compound	symmetry	system	theory	remark	result	experimental value
cubic NbO3Ra	Pm-3m, No. 221	double counting: following, kelvin: 600, wavelength: 633	r2SCAN+DMFT at 600 K with no U on the anions	-	band gap in the paramagnetic state (DMFT optics) 0.0 eV; DMFT-calculated reflectivity R at λ = 633 nm 27 %; DMFT absorption coefficient at 633 nm 11.6 per μm; DMFT optical spectral weight below 0.5 eV relative to band theory 84 %; DMFT solar absorptance of a flat metal surface 47 %; DMFT luminous transmittance of a 10 nm thick metallic film 95 %	-
cubic AlCo2Si	Fm-3m, No. 225	double counting: fixed, kelvin: 600, wavelength: 250	r2SCAN+DMFT at 600 K with a fixed double counting	-	band gap in the paramagnetic state (DMFT optics) 0.0 eV; DMFT-calculated reflectivity R at λ = 250 nm 38 %; DMFT luminous transmittance of a 10 nm thick metallic film 36 %	-
orthorhombic N3ScTi2	Immm, No. 71	double counting: following, bands: r2scan, kelvin: 600, wavelength: 633	r2SCAN+DMFT at 600 K with no U on the anions	-	band gap in the paramagnetic state (DMFT optics) 0.0 eV; DMFT-calculated reflectivity R at λ = 633 nm 64 %; DMFT absorption coefficient at 633 nm 37.6 per μm; DMFT optical spectral weight below 0.5 eV relative to band theory 95 %; DMFT solar absorptance of a flat metal surface 37 %; T_vis of a 10 nm film from DMFT 79 %	-
PrFeO4	P21/c	double counting: following, bands: pbesol, kelvin: 600, wavelength: 633	PBEsol+DMFT at 600 K with no U on the anions	4f levels left out	band gap in the paramagnetic state (DMFT optics) 0.3 eV; DMFT-calculated reflectivity R at λ = 633 nm 30 %; DMFT absorption coefficient at 633 nm 19.3 per μm; photon energy at α = 5 × 10⁴ cm⁻¹ for an insulator in DMFT 0.9 eV; DMFT solar absorptance of an insulating film 200 nm thick 87 %	-
spinel LiO4Ti2	-	double counting: following, bands: r2scan, kelvin: 600, wavelength: 633	r2SCAN+DMFT at 600 K with no U on the anions	-	band gap in the paramagnetic state (DMFT optics) 0.0 eV; DMFT-calculated reflectivity R at λ = 633 nm 4 %; DMFT absorption coefficient at 633 nm 3.0 per μm; DMFT optical spectral weight below 0.5 eV relative to band theory 79 %; DMFT solar absorptance of a flat metal surface 79 %; T_vis of a 10 nm film from DMFT 95 %	-
monoclinic Ti2O3 (titanium(III) oxide)	C2/c, No. 15	u: 10.0, double counting: following, bands: r2scan, kelvin: 600, wavelength: 633	r2SCAN+DMFT at 600 K with U = 10 eV and no U on the anions	as a metal, which may be false	band gap in the paramagnetic state (DMFT optics) 0.0 eV; DMFT-calculated reflectivity R at λ = 633 nm 10 %; DMFT absorption coefficient at 633 nm 13.6 per μm; DMFT optical spectral weight below 0.5 eV relative to band theory 100 %; DMFT solar absorptance of a flat metal surface 62 %; DMFT luminous transmittance of a 10 nm thick metallic film 83 %	Ti2O3 (α, R-3c): band gap = 0.1 eV (approximate value)
Na4Fe3NiAs4	P-42m	double counting: fixed, bands: r2scan, kelvin: 600, wavelength: 5000	r2SCAN+DMFT at 600 K with no U on the anions and a fixed double counting	as a metal, which may be false	band gap in the paramagnetic state (DMFT optics) 0.0 eV; DMFT-calculated reflectivity R at λ = 5000 nm 72 %; DMFT absorption coefficient at 5000 nm 16.3 per μm; DMFT optical spectral weight below 0.5 eV relative to band theory 98 %; DMFT solar absorptance of a flat surface 58 %; DMFT luminous transmittance of a 10 nm thick metallic film 55 %	-
tetragonal LiFeAs (lithium iron arsenide)	I-4m2, No. 119	u: 9.0, j: 1.0, double counting: fixed, bands: r2scan, kelvin: 600, wavelength: 5000	r2SCAN+DMFT at 600 K with U = 9 eV, J = 1 eV, no U on the anions and a fixed double counting	-	band gap in the paramagnetic state (DMFT optics) 0.0 eV; DMFT-calculated reflectivity R at λ = 5000 nm 77 %; DMFT absorption coefficient at 5000 nm 19.3 per μm; DMFT optical spectral weight below 0.5 eV relative to band theory 43 %; DMFT solar absorptance of a flat metal surface 51 %; DMFT luminous transmittance of a 10 nm thick metallic film 47 %	-
tetragonal O13Ru3Sr7	P4/mmm, No. 123	double counting: following, bands: pbesol, kelvin: 600, wavelength: 633	PBEsol+DMFT at 600 K with no U on the anions	-	band gap in the paramagnetic state (DMFT optics) 0.0 eV; DMFT-calculated reflectivity R at λ = 633 nm 15 %; DMFT absorption coefficient at 633 nm 8.9 per μm; DMFT optical spectral weight below 0.5 eV relative to band theory 76 %; DMFT solar absorptance of a flat metal surface 73 %; DMFT luminous transmittance of a 10 nm thick metallic film 79 %	-
hexagonal N4Nb3Ta	P-6m2, No. 187	double counting: following, kelvin: 600, wavelength: 365	r2SCAN+DMFT at 600 K with no U on the anions	-	band gap in the paramagnetic state (DMFT optics) 0.0 eV; DMFT-calculated reflectivity R at λ = 365 nm 45 %; DMFT optical spectral weight below 0.5 eV relative to band theory 88 %	-
orthorhombic Co2GaLa6	Immm, No. 71	double counting: fixed, kelvin: 600, wavelength: 555	r2SCAN+DMFT at 600 K with a fixed double counting	-	band gap in the paramagnetic state (DMFT optics) 0.0 eV; DMFT-calculated reflectivity R at λ = 555 nm 62 %; DMFT absorption coefficient at 555 nm 87.2 per μm; DMFT optical spectral weight below 0.5 eV relative to band theory 100 %; DMFT solar absorptance of a flat metal surface 37 %; DMFT luminous transmittance of a 10 nm thick metallic film 19 %	-
hexagonal LiMn2Te3	P6_322, No. 182	double counting: fixed, bands: r2scan, kelvin: 600, wavelength: 5000	r2SCAN+DMFT at 600 K with no U on the anions and a fixed double counting	-	band gap in the paramagnetic state (DMFT optics) 0.0 eV; DMFT-calculated reflectivity R at λ = 5000 nm 76 %; DMFT absorption coefficient at 5000 nm 18.3 per μm; DMFT optical spectral weight below 0.5 eV relative to band theory 98 %; DMFT solar absorptance of a flat surface 54 %; DMFT luminous transmittance of a 10 nm thick metallic film 42 %	-
trigonal N3Sc2Ti	P-3m1, No. 164	double counting: following, bands: r2scan, kelvin: 600, wavelength: 633	r2SCAN+DMFT at 600 K with no U on the anions	-	band gap in the paramagnetic state (DMFT optics) 0.0 eV; DMFT-calculated reflectivity R at λ = 633 nm 16 %; DMFT absorption coefficient at 633 nm 17.1 per μm; DMFT optical spectral weight below 0.5 eV relative to band theory 102 %; DMFT solar absorptance of a flat metal surface 55 %; T_vis of a 10 nm film from DMFT 73 %	-
tetragonal Co2MnSb2V	P-4m2, No. 115	double counting: fixed, bands: r2scan, kelvin: 600, wavelength: 5000	r2SCAN+DMFT at 600 K with no U on the anions and a fixed double counting	-	band gap in the paramagnetic state (DMFT optics) 0.0 eV; DMFT-calculated reflectivity R at λ = 5000 nm 62 %; DMFT absorption coefficient at 5000 nm 10.1 per μm; DMFT optical spectral weight below 0.5 eV relative to band theory 33 %; DMFT solar absorptance of a flat surface 45 %; DMFT luminous transmittance of a 10 nm thick metallic film 20 %	-
rutile VO2	P42/mnm	double counting: following, bands: r2scan, kelvin: 600, wavelength: 633	r2SCAN+DMFT at 600 K with no U on the anions	-	band gap in the paramagnetic state (DMFT optics) 0.0 eV; DMFT-calculated reflectivity R at λ = 633 nm 9 %; DMFT absorption coefficient at 633 nm 8.4 per μm; DMFT optical spectral weight below 0.5 eV relative to band theory 68 %; DMFT solar absorptance of a flat metal surface 62 %; T_vis of a 10 nm film from DMFT 80 %	VO2 (monoclinic, P21/c): optical gap = 0.62 eV (semiconducting phase, just below the 340 K transition, optical measurements)
tetragonal Fe3S	P4/nmm, No. 129	double counting: fixed, bands: r2scan, kelvin: 600, wavelength: 5000	r2SCAN+DMFT at 600 K with no U on the anions and a fixed double counting	-	band gap in the paramagnetic state (DMFT optics) 0.0 eV; DMFT-calculated reflectivity R at λ = 5000 nm 82 %; DMFT absorption coefficient at 5000 nm 26.4 per μm; DMFT optical spectral weight below 0.5 eV relative to band theory 84 %; DMFT solar absorptance of a flat surface 38 %; DMFT luminous transmittance of a 10 nm thick metallic film 27 %	-
monoclinic Mg4N9Ti5	C2/m, No. 12	double counting: following, bands: r2scan, kelvin: 600, wavelength: 5000	r2SCAN+DMFT at 600 K with no U on the anions	-	band gap in the paramagnetic state (DMFT optics) 0.0 eV; DMFT-calculated reflectivity R at λ = 5000 nm 87 %; DMFT solar absorptance of a flat surface 72 %; DMFT luminous transmittance of a 10 nm thick metallic film 65 %	-
orthorhombic CoFeP2	Pmn2_1, No. 31	double counting: fixed, bands: r2scan, kelvin: 600, wavelength: 5000	r2SCAN+DMFT at 600 K with no U on the anions and a fixed double counting	-	band gap in the paramagnetic state (DMFT optics) 0.0 eV; DMFT-calculated reflectivity R at λ = 5000 nm 89 %; DMFT absorption coefficient at 5000 nm 25.0 per μm; DMFT optical spectral weight below 0.5 eV relative to band theory 90 %; DMFT solar absorptance of a flat surface 52 %; DMFT luminous transmittance of a 10 nm thick metallic film 28 %	-
monoclinic As4FeMn5	C2/m, No. 12	double counting: fixed, bands: r2scan, kelvin: 600, wavelength: 5000	r2SCAN+DMFT at 600 K with no U on the anions and a fixed double counting	-	band gap in the paramagnetic state (DMFT optics) 0.0 eV; DMFT-calculated reflectivity R at λ = 5000 nm 78 %; DMFT absorption coefficient at 5000 nm 20.1 per μm; DMFT optical spectral weight below 0.5 eV relative to band theory 84 %; DMFT solar absorptance of a flat surface 45 %; DMFT luminous transmittance of a 10 nm thick metallic film 26 %	-
orthorhombic Mn2NTe	Cmcm, No. 63	double counting: fixed, bands: r2scan, kelvin: 600, wavelength: 5000	r2SCAN+DMFT at 600 K with no U on the anions and a fixed double counting	-	band gap in the paramagnetic state (DMFT optics) 0.0 eV; DMFT-calculated reflectivity R at λ = 5000 nm 70 %; DMFT absorption coefficient at 5000 nm 15.1 per μm; DMFT optical spectral weight below 0.5 eV relative to band theory 66 %; DMFT solar absorptance of a flat surface 54 %; DMFT luminous transmittance of a 10 nm thick metallic film 37 %	-
tetragonal N5Sc4Ti	I4/m, No. 87	double counting: following, bands: r2scan, kelvin: 600, wavelength: 633	r2SCAN+DMFT at 600 K with no U on the anions	-	band gap in the paramagnetic state (DMFT optics) 0.0 eV; DMFT-calculated reflectivity R at λ = 633 nm 14 %; DMFT absorption coefficient at 633 nm 6.3 per μm; DMFT optical spectral weight below 0.5 eV relative to band theory 102 %; DMFT solar absorptance of a flat metal surface 61 %; T_vis of a 10 nm film from DMFT 74 %	-
tetragonal AsGeLiMgMn2	P4mm, No. 99	double counting: following, bands: r2scan, kelvin: 600, wavelength: 5000	r2SCAN+DMFT at 600 K with no U on the anions	-	band gap in the paramagnetic state (DMFT optics) 0.0 eV; DMFT-calculated reflectivity R at λ = 5000 nm 57 %; DMFT absorption coefficient at 5000 nm 8.5 per μm; DMFT optical spectral weight below 0.5 eV relative to band theory 34 %; DMFT solar absorptance of a flat metal surface 59 %; DMFT luminous transmittance of a 10 nm thick metallic film 37 %	-
monoclinic In3Ni2O8Sn	C2/m, No. 12	double counting: following, bands: r2scan, kelvin: 600, wavelength: 5000	r2SCAN+DMFT at 600 K with no U on the anions	-	band gap in the paramagnetic state (DMFT optics) 0.0 eV; DMFT-calculated reflectivity R at λ = 5000 nm 92 %; DMFT absorption coefficient at 5000 nm 26.2 per μm; DMFT optical spectral weight below 0.5 eV relative to band theory 91 %; DMFT solar absorptance of a flat surface 75 %; DMFT luminous transmittance of a 10 nm thick metallic film 90 %	-
Ta2V4O9	P-3c1	u: 4.0, double counting: following, bands: r2scan, kelvin: 600, wavelength: 633	r2SCAN+DMFT at 600 K with U = 4 eV and no U on the anions	-	band gap in the paramagnetic state (DMFT optics) 1.2 eV; DMFT-calculated reflectivity R at λ = 633 nm 23 %; DMFT absorption coefficient at 633 nm 9.0 per μm; photon energy at α = 5 × 10⁴ cm⁻¹ for an insulator in DMFT 1.7 eV; DMFT solar absorptance of an insulating film 200 nm thick 56 %	-
tetragonal MnSnSr	P4/nmm, No. 129	double counting: fixed, bands: r2scan, kelvin: 600, wavelength: 5000	r2SCAN+DMFT at 600 K with a fixed double counting	-	band gap in the paramagnetic state (DMFT optics) 0.0 eV; DMFT-calculated reflectivity R at λ = 5000 nm 54 %; DMFT absorption coefficient at 5000 nm 6.4 per μm; DMFT optical spectral weight below 0.5 eV relative to band theory 37 %; DMFT solar absorptance of a flat surface 56 %; DMFT luminous transmittance of a 10 nm thick metallic film 36 %	-
monoclinic Hf3N12Sc8Ta	C2/m, No. 12	double counting: following, bands: r2scan, kelvin: 600, wavelength: 633	r2SCAN+DMFT at 600 K with no U on the anions	-	band gap in the paramagnetic state (DMFT optics) 0.0 eV; DMFT-calculated reflectivity R at λ = 633 nm 75 %; DMFT absorption coefficient at 633 nm 37.1 per μm; DMFT optical spectral weight below 0.5 eV relative to band theory 100 %; DMFT solar absorptance of a flat metal surface 34 %; T_vis of a 10 nm film from DMFT 89 %	-